r2SCAN+U and HSE06 run on triclinic Sr3LaMn2W2O12 in P1 (remark: signs depend on the cell's orientation) finished: piezoelectric coefficient e31 = -0.08 C m⁻², piezoelectric coefficient e32 = 0.09 C m⁻², piezoelectric coefficient e33 = -0.03 C m⁻², piezoelectric coefficient e34 = -0.15 C m⁻², piezoelectric coefficient e35 = 0.07 C m⁻², piezoelectric coefficient e36 = -0.05 C m⁻²